Simulation summary

At the r²SCAN level, LaFeCoAs2 [I-4m2] shows a ρλ product along the least favorable axis of 30.4 ×10⁻¹⁶ Ω m². According to r²SCAN, Sr2Ag2Sn [P4/mbm] has a mean Bader charge on strontium atoms of 1.34 e, a mean Bader charge on silver atoms of -0.86 e and a mean Bader charge on tin atoms of -0.96 e. According to r²SCAN, BiOTeSe2 [P4/nmm] has a PDOS(EF) of bismuth 6s orbitals per eV per atom of Bi of 0.005, a PDOS(EF) of bismuth 6p orbitals per eV per atom of Bi of 0.015, a PDOS(EF) of oxygen 2p orbitals per eV per atom of O of 0.010, a PDOS(EF) of tellurium 5s orbitals per eV per atom of Te of 0.023, a PDOS(EF) of tellurium 5p orbitals per eV per atom of Te of 0.33 and a PDOS(EF) of selenium 4p orbitals per eV per atom of Se of 0.15. According to r2SCAN+rVV10, C8H8EuNO9 [P-1] has a N-site Vzz of 4.29 ×10²¹ V/m², an EFG asymmetry parameter η at the N site of 0.20, a size of the N NMR quadrupolar coupling CQ of 2.12 MHz and a highest N NQR frequency of 1.70 MHz.